Calculated properties

an isolated pair of neutral Ca and Fe atoms, lowest electronic state found, relative to the separate atoms by scalar-relativistic CCSD(T) (remark: not checked against measurements) → two-body interaction energy at 1.1 Å separation 38.29 eV, two-body interaction energy at 1.2 Å separation 23.99 eV, two-body interaction energy at 1.3 Å separation 15.10 eV, two-body interaction energy at 1.4 Å separation 9.759 eV, two-body interaction energy at 1.5 Å separation 6.347 eV, two-body interaction energy at 1.6 Å separation 4.335 eV
hydrogen–tin neutral-atom pair in isolation, lowest-energy state found, with respect to the isolated atoms by scalar-relativistic CCSD(T) (remark: not checked against measurements) → two-body interaction energy at 0.25 Å separation 660.8 eV, two-body interaction energy at 0.3 Å separation 447.8 eV, two-body interaction energy at 0.35 Å separation 310.1 eV, two-body interaction energy at 0.4 Å separation 219.0 eV, two-body interaction energy at 0.45 Å separation 157.9 eV, two-body interaction energy at 0.5 Å separation 116.4 eV
beryllium–phosphorus neutral-atom pair in isolation, lowest-energy state found, with respect to the isolated atoms by scalar-relativistic LDA (remark: not checked against measurements) → two-body interaction energy at 0.7 Å separation 69.10 eV, two-body interaction energy at 0.8 Å separation 45.27 eV, two-body interaction energy at 0.9 Å separation 30.77 eV, two-body interaction energy at 1 Å separation 20.94 eV, two-body interaction energy at 1.1 Å separation 13.74 eV, two-body interaction energy at 1.2 Å separation 8.438 eV
an isolated pair of neutral Mg and Co atoms, lowest electronic state found, relative to the separate atoms by scalar-relativistic ωB97M-V (remark: not checked against measurements) → two-body interaction energy at 1 Å separation 53.40 eV, two-body interaction energy at 1.1 Å separation 33.75 eV, two-body interaction energy at 1.2 Å separation 22.05 eV, two-body interaction energy at 1.3 Å separation 14.90 eV, two-body interaction energy at 1.4 Å separation 10.30 eV, two-body interaction energy at 1.5 Å separation 7.132 eV